DFT results

Task: estimate the DFT (r2SCAN) result for a neutral In vacancy (12-fold site) in Ag4CuIn (Cm) (36-atom cell).
Answer: mean outward displacement of first-shell atoms from the defect site -0.062 angstrom and displacement d_max of the most displaced host atom 0.145 angstrom

Q: What does DFT (PBEsol) give for a neutral silicon monovacancy (site 1 of 2) in ordered Ge0.875Si0.125 (No. 6) (32-atom supercell)?
A: The mean outward displacement of first-shell atoms from the defect site is -0.270 angstrom and the displacement d_max of the most displaced host atom is 0.394 angstrom.

Q: What does r²SCAN+D3(BJ) give for neutral tungsten on the selenium site (site 1 of 4) in TaW3Se8 (No. 44) (24-atom supercell)?
A: The mean outward displacement of first-shell atoms from the defect site is -0.058 angstrom and the displacement d_max of the most displaced host atom is 0.076 angstrom.

Task: estimate the DFT (r2SCAN) result for neutral hafnium on the vanadium site in HfTaV2Ge2 (No. 99) (24-atom supercell).
Answer: mean outward displacement of first-shell atoms from the defect site 0.078 angstrom and displacement d_max of the most displaced host atom 0.098 angstrom